Computed values

Within Boltzmann equation in the hybrid HSE06, monoclinic strontium monoaluminate is found to have a relative coherence contribution to the lattice thermal conductivity at 300 K (BTE, HSE06) of 22.56 %, a ratio of κ_L along the most conductive direction to that along the least conductive at 300 K (Boltzmann transport, HSE06) of 1.17, a lattice thermal conductivity along the least conductive direction at 300 K (BTE, HSE06) of 2.36 W m-1 K-1, an average frequency-normalised phonon broadening at 300 K at the HSE06 level of 2.4 % and an orientationally averaged κ_ph at T = 300 K from the BTE with HSE06 force constants of 2.60 W m-1 K-1.
BaLu2O4 (barium lutetium oxide) (Cmcm) was studied in Boltzmann equation in the hybrid HSE06, where its relative coherence contribution to the lattice thermal conductivity at 300 K (BTE, HSE06) equals 5.03 %, its ratio of κ_L along the most conductive direction to that along the least conductive at 300 K (Boltzmann transport, HSE06) equals 1.65, its lattice thermal conductivity along the least conductive direction at 300 K (BTE, HSE06) equals 5.62 W m-1 K-1, its average frequency-normalised phonon broadening at 300 K at the HSE06 level equals 2.5 % and its orientationally averaged κ_ph at T = 300 K from the BTE with HSE06 force constants equals 6.95 W m-1 K-1.
Sr2Sc2Ge2O (I4/mmm) was studied in Boltzmann equation in the hybrid HSE06, where its relative coherence contribution to the lattice thermal conductivity at 300 K (BTE, HSE06) equals 2.09 % and its average frequency-normalised phonon broadening at 300 K at the HSE06 level equals 1.2 %.
orthorhombic ZnSnN2 (Pna21) was studied in Boltzmann equation in the hybrid HSE06, where its relative coherence contribution to the lattice thermal conductivity at 300 K (BTE, HSE06) equals 0.48 %, its ratio of κ_L along the most conductive direction to that along the least conductive at 300 K (Boltzmann transport, HSE06) equals 1.08, its smallest eigenvalue of the HSE06 κ_l tensor at 300 K equals 44.2 W m-1 K-1, its mean ratio of phonon linewidth to phonon frequency at 300 K from the Boltzmann equation with HSE06 force constants equals 0.43 % and its orientationally averaged κ_ph at T = 300 K from the BTE with HSE06 force constants equals 45.84 W m-1 K-1.
Dy2O2(CO3) (Cmcm) was studied in Boltzmann equation in the hybrid HSE06, where its relative coherence contribution to the lattice thermal conductivity at 300 K (BTE, HSE06) equals 11.21 %, its ratio of κ_L along the most conductive direction to that along the least conductive at 300 K (Boltzmann transport, HSE06) equals 1.14, its lattice thermal conductivity along the least conductive direction at 300 K (BTE, HSE06) equals 2.93 W m-1 K-1, its mean ratio of phonon linewidth to phonon frequency at 300 K from the Boltzmann equation with HSE06 force constants equals 5.09 %, its orientationally averaged κ_ph at T = 300 K from the BTE with HSE06 force constants equals 3.18 W m-1 K-1 and its directionally averaged HSE06 κ_L at 300 K with 20 nm grains equals 1.84 W m-1 K-1.
Mg3ZnS4 (P-43m) was studied in Boltzmann equation in the hybrid HSE06, where its relative coherence contribution to the lattice thermal conductivity at 300 K (BTE, HSE06) equals 1.52 %, its ratio of κ_L along the most conductive direction to that along the least conductive at 300 K (Boltzmann transport, HSE06) equals 1.00, its smallest eigenvalue of the HSE06 κ_l tensor at 300 K equals 17.8 W m-1 K-1, its mean ratio of phonon linewidth to phonon frequency at 300 K from the Boltzmann equation with HSE06 force constants equals 0.77 % and its orientationally averaged κ_ph at T = 300 K from the BTE with HSE06 force constants equals 17.81 W m-1 K-1.
IrSbTe (P2_13) was studied in Boltzmann equation in the hybrid HSE06, where its relative coherence contribution to the lattice thermal conductivity at 300 K (BTE, HSE06) equals 0.32 %, its ratio of κ_L along the most conductive direction to that along the least conductive at 300 K (Boltzmann transport, HSE06) equals 1.00, its lattice thermal conductivity along the least conductive direction at 300 K (BTE, HSE06) equals 22.44 W m-1 K-1, its mean ratio of phonon linewidth to phonon frequency at 300 K from the Boltzmann equation with HSE06 force constants equals 0.15 % and its directionally averaged HSE06 κ_L at 300 K equals 22.44 W m-1 K-1.
CdIn4As4Se (R3m) was studied in Boltzmann equation in the hybrid HSE06, where its relative coherence contribution to the lattice thermal conductivity at 300 K (BTE, HSE06) equals 1.00 %, its ratio of κ_L along the most conductive direction to that along the least conductive at 300 K (Boltzmann transport, HSE06) equals 1.34, its lattice thermal conductivity along the least conductive direction at 300 K (BTE, HSE06) equals 8.73 W m-1 K-1, its mean ratio of phonon linewidth to phonon frequency at 300 K from the Boltzmann equation with HSE06 force constants equals 1.30 % and its directionally averaged HSE06 κ_L at 300 K equals 10.7 W m-1 K-1.